Experiment gives unstrained ZnS (4H, P63mc) a band gap of 3.85 eV. With MVS, we obtain for 4H-ZnS (+2% strain applied along the [11-20] axis) a calculated band gap of 3.32 eV.
Calculations on B2 PdAl (space group Pm-3m) (biaxially strained by +2.4% in the (001) plane) with r2SCAN+rVV10 yield a calculated band gap of 0.00 eV.
With HSE06, we obtain for CuAl5 (space group P-1) (on the lattice of AgAl5) a calculated band gap of 0.00 eV.
With RS-DDH+SOC, we obtain for Ba₃Lu₂O₆ (space group I4/mmm) a calculated band gap of 4.63 eV.
Measurements on SiC (F-43m) find a band gap of 2.23 eV (3C, 300 K). Calculations on 3C-SiC (space group F-43m) with GGA-PBEsol yield a calculated band gap of 1.23 eV.
With HSE06, we obtain for Cu4Ni2Sn3Sb3 (space group R32) a calculated band gap of 0.00 eV.
With N12-SX, we obtain for SrHOI (space group P6₃mc) (biaxially strained by -2% in the (0001) plane) a calculated band gap of 4.61 eV.
With r²SCAN, we obtain for GeZr3C3Sn (space group Amm2) a calculated band gap of 0.00 eV.
Calculations on CaGeO₃ perovskite (space group Pnma) with HSE06 yield a calculated band gap of 3.92 eV.
With HSE06, we obtain for Rb2LiAsF6 (space group Fm-3m) a calculated band gap of 5.97 eV.
Calculations on Y₃GaSe₂ (space group Immm) (biaxially strained by -1% in the (001) plane) with GGA-PBEsol yield a calculated band gap of 0.00 eV.
With HSE06, we obtain for ordered ZnSi₀.₇₅Ge₀.₂₅N₂ (space group P1) a calculated band gap of 4.60 eV.
With GGA-PBEsol, we obtain for ordered Ba₀.₅Sr₀.₅O₂ (space group Cmmm) (biaxially strained by +0.5% in the (100) plane) a calculated band gap of 2.43 eV.
Calculations on La₂CP₃ (space group Imm2) with GGA-PBEsol yield a calculated band gap of 0.00 eV.
Calculations on MgCuZn2 (space group Cmmm) with r2SCAN+D4 yield a calculated band gap of 0.00 eV.
Calculations on CaBiO₂Cl (space group P2₁/m) with TASK yield a calculated band gap of 5.03 eV.
In experiments on MnB2 (P6/mmm), the band gap is 0 eV (a metal, no gap). Calculations on AlB2-type MnB₂ with GGA-PBEsol yield a calculated band gap of 0.00 eV.
With HISS, we obtain for Y6Zn3AlGa2 (space group Immm) (+3.6% uniaxial strain along [001]) a calculated band gap of 0.00 eV.
Calculations on PbSiGe₆ (space group I-4) (biaxially strained by +2% in the (001) plane) with TASK yield a calculated band gap of 0.00 eV.
With BLYP, we obtain for PtAsTe (space group Pmn2₁) a calculated band gap of 0.00 eV.
Calculations on NbAu₄ (space group I4/m) (-0.8% strain applied along the [001] axis) with GGA-PBEsol yield a calculated band gap of 0.00 eV.
With HSE06, we obtain for Sn₇S₂Se₂Te₃ (space group R-3m) a calculated band gap of 0.00 eV.
Calculations on TiPtSi (space group F-43m) (biaxially strained by +3% in the (110) plane) with LDA yield a calculated band gap of 0.58 eV.
With HSE06, we obtain for Ag₃Cu (space group Pmm2) a calculated band gap of 0.00 eV.